Calculated properties

compound  case  functional  remark  passivation reaction energy (negative if exothermic) exchanging atoms with rhombohedral Sb and graphite (Fermi level at mid-gap of 4H-SiC) [eV]
C dangling bond (backed by three C, a C on a Si site of the top layer) with Sb in place of the C near the interface of SiO2 on the polar faces of 4H-SiC (model 4)  interface 1 (SiO2 on the silicon face, (0001), of 4H-SiC), 1.1 Å into the 4H-SiC  HISS  one site in one model; not checked against measurements  -2.23